- BaSr3Pd (Pm-3m): r²SCAN phonon-limited resistivity at 300 K 31.8 μΩ cm
- Ca2NiPtIn4 (No. 38): MACE-MPA-0 (machine-learned potential) lowest optical phonon at the zone centre (negative if imaginary) 63.80 cm⁻¹
- BaSrLa4Zn2O10 (No. 97): PBEsol volume 14.7 Å³ per atom
- TlHgRhI6 (No. 149): HSE06 calculated smallest direct gap 1.912 eV
- Mg2AuNi (No. 123): LDA volume 15.0 Å³ per atom
- PtAu5 (C2/m): PBEsol density of states within about 0.2 eV of the Fermi level 0.358 states/eV per atom
- KGaGe (P63/mmc): BEEF-vdW formation energy -0.23 eV per atom
- La3FeRu2Co6 (No. 12): PBEsol+DMFT largest lasting moment of a d shell in the paramagnet 2.128 μB, largest instantaneous moment of a d shell 2.525 μB
- CrS (P63/mmc): MACE-MPA-0 (machine-learned potential) (remark: not the ground state) lowest optical phonon at the zone centre (negative if imaginary) 91.78 cm⁻¹
- ScPt2Ga4 (R-3m): SevenNet-0 (machine-learned potential) elastic constant C44 12.09 GPa, Poisson's ratio (Hill average) 0.433, longitudinal speed of sound in a polycrystal 3.712 km/s, transverse speed of sound in a polycrystal 1.275 km/s, elastic Debye temperature 168.0 K
- Sc2PtPd (P4/mmm): HSE12s bulk modulus 130 GPa
- ordered MgS0.8Te0.2 (No. 119), +1% biaxial strain in the (001) plane: HISS calculated band gap 3.00 eV